DFT results

When Li2FeO3 in C2/m is calculated with HSE06, the calculated Eg^dir is 2.30 eV.